Calculated properties

aqueous conversion of [V(NH3)(H2O)5]³⁺ (octahedral, triplet) to [V(NH3)(H2O)6]³⁺ (capped octahedral, triplet), liquid water as the balancing species by LC-ωPBE-D3(BJ)/SMD//B3LYP-D4 with no outer waters (remark: not checked against measurements) => ΔG°(25 °C) 40.9 kJ/mol